[DFT (PBEsol)] InCdBiCl6 (P312, trigonal): static dielectric constant = 14.2
[evGW0@PBEsol] Ag2B2SeS3 (P1, triclinic): computed band gap = 2.50 eV